ScHf2Zr3N6 [C2/m], (010) slab, 4.8 Å film / HSE06 / calculated band gap: 0.00 eV
IrPt [P4/nmm], (100) slab, 8.2 Å film / HSE06 / calculated band gap: 0.00 eV